WC predicts that YSc2Al2N5 in R3m (R3m order with 10% unlike pairs) (remark: doubtful: it includes the strain energy of another functional's geometry) has a ΔE relative to the R3m ordered structure (20% unlike pairs) of 3.206 meV per atom.